Calculated properties

We ran vdW-DF-C09 on Cs2GeClBr3 (Immm, no. 71) (-3% biaxial strain parallel to (001)) and found that its hole mass (harmonic mean over directions) is 0.148 m_e.